DFT results

At the DFT-LDA level, GaAl2Sb3 (space group P3m1) (P3m1 order with 17% unlike pairs) (remark: doubtful: it includes the strain energy of another functional's geometry) shows an energy relative to the P63mc ordering of -0.957 meV/atom.
At the PBEsol+D3 level, trigonal ordered GaTe0.5Se0.5 (space group P-3m1, #164) (ordering with P-3m1 symmetry, 0% of pairs unlike) (remark: doubtful: it includes the strain energy of another functional's geometry) shows an energy relative to the P63mc ordering of 5.902 meV/atom.